Simulation summary

interstitial O at the Σ3 (112)[1-10] symmetric tilt grain boundary in diamond-cubic Si, charge 0, one solute atom per 1.45 nm² by DFT-r2SCAN (remark: not checked against measurements) => minimum segregation energy over all sites, relative to an interstitial site in bulk Si (negative if bound) -0.77 eV